DFT results

1. Ga4In2AuAgLa2 (C2): r2SCAN+SOC volume 22.1 Å³ per atom